Computed values

rhombohedral copper scandium oxide
functional: DFT (r2SCAN)
Cu 3d PDOS per atom integrated over occupied states: 9.6
Cu 3d-band center vs. VBM (occupied states): -1.26 eV
Sc 3d PDOS per atom integrated over occupied states: 1.2
Sc 3d-band center vs. VBM (occupied states): -4.35 eV
O 2p PDOS per atom integrated over occupied states: 5.1
O 2p-band center vs. VBM (occupied states): -4.22 eV

Nb4AlB in P4/mcc, no. 124
functional: DFT (r2SCAN)
remark: metallic, and in good metals electrons carry most of the heat
K/μ: 1.74
longitudinal elastic wave velocity (v_l): 6.76 km/s
S-wave velocity V_S: 3.86 km/s
mean sound velocity v_m: 4.29 km/s
Debye temperature: 511 K
minimum lattice thermal conductivity κ_min: 1.3 W m-1 K-1